Simulation summary

zircon-type HfSiO₄, Ni_Hf defect, spin state with total moment 3 μB for defect charge -1 and 2 μB for defect charge -2 by r²SCAN (remark: a real capture probably passes through an excited state; such barriers missed their lab check, and real ones can be far lower) -> hole capture barrier from Marcus theory (initial charge state -2) 0.05 eV
Ta [Im-3m], Br migration by the interstitial mechanism, at the highest saddle for diffusion in three dimensions, Br next to 8 Ta by r²SCAN -> d_min(Br-Ta) 2.40 Å, separation of the bromine atom from the closest ideal Br-neighboring tantalum lattice site 1.85 Å, jump length of Br 1.65 Å
reaction Al(N(CH3)2)2* → Al(N(CH3)2)* + N(CH3)2* on Al/Cu-terminated θ-CuAl2(101) by RPBE//rev-vdW-DF2 (remark: the surface itself rearranges) -> activation energy (E_a) relative to the adsorbed reactant state 0.21 eV
grain-boundary diffusion of Ti in the fcc Rh Σ5 (001) twist boundary by PBEsol (remark: the same calculation in r2SCAN missed its lab check) -> relative energy of substitutional Ti, referenced to the most stable Ti state there 0.00 eV, energy difference between the substitutional Ti–vacancy pair on Rh sites and the most stable state of Ti there 1.32 eV
single Ga adatom on 4H-SiC(0001), with one H on each top Si atom by r2SCAN+rVV10 (remark: may depend on the cell and k-mesh) -> shortest adatom–H bond length at the global-minimum site 2.31 Å, height above the topmost atom of the clean surface at the most stable adsorption site 1.76 Å, net Bader charge at the lowest-energy adsorption site 0.18 e, adatom local spin magnetic moment, magnitude, by Hirshfeld analysis at the energetically most favorable site 0.64 Bohr magnetons
Mo((CH₃)₃CN)2(N(CH₃)₂)2* → Mo((CH₃)₃CN)2(CH₃NCH₂)(N(CH₃)₂)* + H* step on Mo(321) with a preadsorbed CH₃ layer of 5.4 nm⁻², surface cell area 1.67 nm² by harmonic transition-state theory on optB88-vdW//rev-vdW-DF2 (remark: the same calculation in rev-vdW-DF2 missed its lab check on clean surfaces' barriers; the layer rearranges into a higher form than its reference, and a lower one may exist; an adsorbed state may be short-lived; the barrier may be far too high, as the path may not begin at the reactant's lowest pose; the search may have missed a lower arrangement of the layer; may be too fast, as any rise to the separated fragments isn't counted) -> log10 k_f(200 °C) in s⁻¹ -0.3, log10 k_f(300 °C) in s⁻¹ 1.9, log10 k_f(400 °C) in s⁻¹ 3.5
beta-Si₃N₄, v_N–Ti_Si pair, N site type: 3 × Si at mean 1.73 Å, spin polarization 0 μB at q = +3 and 1 μB at q = +2, metastable minimum used for q = +2 by HISS (remark: it has rearranged away from the named sites; one charge is never the lowest (negative U); such values missed their lab check) -> vertical emission energy for radiative electron capture at charge state +3 4.40 eV, vertical optical ionization energy, electron to the conduction band, initial charge state +2 5.95 eV, vertical photoluminescence energy for hole capture at charge +2 0.67 eV, Franck-Condon photoionization energy for hole release from charge +3 2.22 eV
MgO [Fm-3m], B on Mg's site next to Li on Mg's site, in its lowest form at each charge by HSE06 (remark: not checked against measurements) -> Ω_rel at q = 0 0.7 Å^3, biaxial strain coefficient of the defect formation energy ((001) plane, tensile positive), lowest value over all orientations, charge state 0 -22 meV/%, maximum dE_f/dε over defect orientations for biaxial tensile strain in the (001) plane, charge state 0 15 meV/%, strain derivative of the defect formation energy for uniaxial stress along [110] (tensile strain positive), charge state 0, minimum over defect orientations -34 meV/%, strain derivative of the defect formation energy for uniaxial stress along [110] (tensile strain positive), charge state 0, maximum over defect orientations 37 meV/%
CoSi₂ [Fm-3m, #225], added In atom, on a Si site, having kicked out the Si atom by r2SCAN + defect scattering theory (remark: not checked against measurements; less reliable, as a host atom has left its site) -> specific residual resistivity (dilute limit) 17.6 μΩ cm per at.%
reaction Ti(N(CH3)2)2Cl2* → Ti(N(CH3)2)2Cl* + Cl* on Si-terminated C54-TiSi2(111) precovered with 17.6 Ti per nm², surface cell area 1.36 nm² by rev-vdW-DF2 (remark: this method missed its lab check on clean surfaces' barriers; the program warned about an electronic state) -> transition-state energy relative to the gas-phase reactant -4.40 eV, ΔE_TS relative to the clean surface (gas-phase reference for both) -3.52 eV
2H-AlN, Pd_Al defect, charge -1, spin 1, about Cs symmetry, nucleus: N with 3 Al at 1.81 to 1.85 Å and 1 Pd at 2.14 Å, 2.14 Å from the atom with the most spin, mean of 2 alike by PBEsol on HSE06 geometries -> ¹⁴N isotropic hyperfine coupling constant 2.59 MHz, axial part b of the ¹⁴N hyperfine interaction (A∥ = a_iso + 2b) 2.36 MHz, e²Qq/h (¹⁴N) 1.23 MHz, net unpaired spin inside the atomic Voronoi polyhedron 0.135 electrons
p(2×2) asymmetric-dimer reconstruction of clean Ge(100), N atom (in C6H18N3Zr; bonded to 2 C and Zr; one of 2 alike) of the adsorbed product of the step Zr(NMe2)4 → Zr(NMe2)3* + NMe2*, at a coverage of 0.78/nm² by HSE06 ΔSCF on r2SCAN+rVV10 geometries (remark: its lab check passed, but had no case like this; the product may have lower forms) -> binding energy E_b of the nitrogen 1s level with respect to the vacuum level of the surface without adsorbates (calibrated to one measured line) 403.11 eV
alpha-quartz SiO₂ [P3₂21, #154], Kᵢ–C_Si pair, most stable geometry for each charge state by HSE06 (remark: not checked against measurements) -> (+/0) charge transition level above the VBM 5.09 eV
single Nb adatom at a close-packed step of fcc Co(100) by transition-state theory on r2SCAN+rVV10 with RPBE's prefactor (remark: this method missed its lab check on barriers; the adatom is metastable, as it's lower once it enters or rearranges the surface) -> edge-diffusion jump rate per path along the base of the step at 25 °C 3.7e+08 s⁻¹, edge-diffusion jump rate per path along the base of the step at 100 °C 2.1e+09 s⁻¹, edge-diffusion jump rate per path along the base of the step at 250 °C 1.5e+10 s⁻¹, edge-diffusion jump rate per path along the base of the step at 400 °C 4.6e+10 s⁻¹
Si-terminated IrSi(011) with one Si atom in the surface plane replaced by H, axis setting b < a < c, H sits beside the vacancy centre, formation of the vacancy included by rev-vdW-DF2 (remark: this method missed its lab check on pure metals; reference state: a whole plane shifted sideways, so it may depend on the slab's size) -> E_seg (vs. equivalent site 4.5 Å deep, negative when this site is preferred) -1.06 eV
chlorine-passivated Si₀.₅Ge₀.₅(100)-2×1 surface with a single Cl bonded to every dimer atom, etch step (*Ge)2(*SiCl)GeCl + Cl(g) → (*Ge)(*SiCl)GeCl2 + *Ge• (Cl• breaking the Ge-Ge back bond), at a site with one Ge that starts bonded to Cl at 2.16, Ge at 2.44, Ge at 2.45 and Si at 2.47 Å, whose 2.44 Å bond breaks, 1.22 nm² cell by HSE06-D3(BJ)//r2SCAN+rVV10 (remark: its k-points omit Γ, so the gap may be too wide; one random arrangement of the alloy) -> calculated band gap of the thin slab before the reaction step, including surface states 1.89 eV, energy of the highest occupied state of the initial slab, referenced to vacuum -6.59 eV, vacuum-referenced lowest unoccupied eigenvalue of the slab prior to the step -4.70 eV, calculated electronic gap of the thin slab model with surface-bound products, counting surface states 0.81 eV
wurtzite ZnO [P63mc], Tc on Zn's site, net spin 2 μB at charge +3 and 1 μB at charge +2 by DD-r2SCAN (remark: the spin is unsure; such barriers missed their lab check, and real ones can be far lower) -> non-radiative electron-capture barrier by Marcus theory, starting from charge state +3 0.14 eV, classical hole capture barrier at charge +2 from the configuration coordinate diagram 0.25 eV, hole capture barrier from Marcus theory (initial charge state +2) 0.20 eV
carbon on the oxygen site with added hydrogen near the interface of a-Al₂O₃ on a-InGaZnO₄, 1.2 angstroms inside the InGaZnO₄ (amorphous) from interface 1 by HISS (remark: one site in one model; a metastable level in HSE06; the glass itself may hold the carrier; the passivant doesn't stay bonded at the defect; includes a wider rearrangement of the stack; the same calculation in HSE06 missed its lab check) -> defect level (+2/+1) above E_V of a-InGaZnO₄ 3.08 eV
cassiterite (SnO₂), N_O–Ga_Sn pair, charge +4, C1 symmetry, local vibrational mode: the 3rd highest of 4 found about its light atoms by PBEsol at r2SCAN's lattice (remark: its lab check passed, but had no case like this; may lie within the host's longitudinal optical band) -> vibrational frequency in the harmonic approximation 795 cm-1
amorphous Ga-Zn oxide (Ga:Zn = 5:1), hydroxyl's O at interstitial H (charge -1; with two electrons trapped on metals) by HSE06 on r2SCAN geometries (remark: such values missed their lab check; a learned potential made the glass; some sites may ionize in a larger cell; some sites aren't minima in HSE06; most sites include a lasting rearrangement of the glass) -> absolute value of C_Q(¹⁷O), averaged over 36 sites 6.38 MHz, smallest magnitude of C_Q = e²qQ/h for ¹⁷O among 36 sites 3.35 MHz, highest absolute value of C_Q(¹⁷O) across 36 sites 8.10 MHz, ¹⁷O NQCC (C_Q) magnitude scatter (1σ, N = 36 sites) 1.16 MHz, ¹⁷O NQCC magnitude abs(C_Q), averaged over the 20 sites where it is bonded to 2 Ga 6.68 MHz, site-averaged magnitude of C_Q for ¹⁷O coordinated to 2 Ga and 1 Zn (6 sites) 4.89 MHz
the intermediate in the aqueous cleavage of the Si-H bond of SiH2(GeH3)-H (a cluster model of SiGe) by NH2O⁻, 3 further explicit waters, etchant at 1 mol/L, associative path; at this point: adduct by B3LYP-D4/C-PCM -> Si–H distance to the leaving group 1.496 Å, new Si–O bond length 1.856 Å, ∠(new bond, bond to LG) 92 degrees
Si(100)-(2×1) with two F atoms per dimer, one at each end, C atom (bonded to H, 2 C and Hf; one of 5 alike) of intact adsorbed HfCp(NMe2)3, at a coverage of 0.85/nm² by r2SCAN on r2SCAN+rVV10 geometries (remark: partly dissociated, with a bond stretched by over 18%; at best metastable, as a reacted form is lower) -> ground-state partial charge on C from Bader analysis -0.17 e, QTAIM charge of C in the presence of the core hole, including the hole's charge -1.26 e, Bader electrons gained by the adsorbate upon core-hole creation (overestimates the charge transfer) 0.11, max–min spread in initial-state C 1s chemical shifts among like atoms 0.18 eV
adsorbate-free Ir(111), band of the bend of OH bonded to two Ir (2 modes per cell) at the reacting site before the step OH* → O* + H* (earlier: OH is adsorbed alone), cell area 1.0 nm² by r2SCAN+rVV10 (remark: such values missed their lab check in r2SCAN+rVV10) -> harmonic wavenumber of the lowest mode in the band 743 cm-1, harmonic vibrational frequency of the band's highest mode 753 cm-1
Mg segregant at the N-terminated Mo(110)/TiN(111) coincidence interface, solute coverage 1 atom per 0.98 nm², 14:13 coincidence cell, 0.8° rotation, TiN strained 0.2% and -2.7% by RPBE (remark: not checked against measurements; an idealized interface, with no sites tried inside the TiN) -> solute segregation energy to the lowest-energy site from a substitutional site in bulk Mo (negative if bound) -0.97 eV